First-principles data

SnY₄SeS₂ [P2/m] by r2SCAN -> interband ε2 (0.5 eV) 39, interband ε2 (0.75 eV) 22, interband ε2 (1 eV) 13, interband ε2 (1.25 eV) 9.0, interband ε2 (1.5 eV) 8.0, interband ε2 (2 eV) 8.2
Ru₂MgLaGe₂ [P4mm] by r2SCAN -> interband ε2 (3 eV) 11, interband ε2 (5 eV) 11
L12 NbZn3 [Pm-3m] by r2SCAN -> interband ε2 (3 eV) 15, interband ε2 (5 eV) 14
Sn₄Au₆Ba [P-6] by r2SCAN -> interband ε2 (0.5 eV) 120, interband ε2 (0.75 eV) 77, interband ε2 (1 eV) 63, interband ε2 (1.25 eV) 45, interband ε2 (1.5 eV) 33, interband ε2 (2 eV) 19